Computed values

C18H10Cl2O2Te2 (P21/c) by LDA (remark: doubtful: it includes the strain energy of another functional's geometry) -> formation energy per atom -0.06 eV per atom
Hf3Ga3Al2 (Pmmm) by HSEsol -> lowest ω_opt(Γ) (< 0 if imaginary) 94.38 1/cm
ordered K2PtTe1.5Se0.5 (Cm), (100)-plane biaxial strain: -0.8% by r2SCAN (remark: doubtful) -> effective mass of electrons 0.42 m₀
K4Ta3NbO12 (Im-3m), +1% biaxial strain in the (111) plane by PBEsol -> energy relative to the unstrained structure 2.652 meV/atom, mean in-plane stress σ∥ (positive = tensile) 3.470 GPa